Computed values

formula, symmetry, theory, result
triclinic PbGe2Te2Se, #1, r2SCAN+rVV10, computed band gap 0.78 eV
tetragonal Ho2Fe5SiC2, #127, GGA-PBE, a 8.915 angstrom; c lattice constant 2.887 angstrom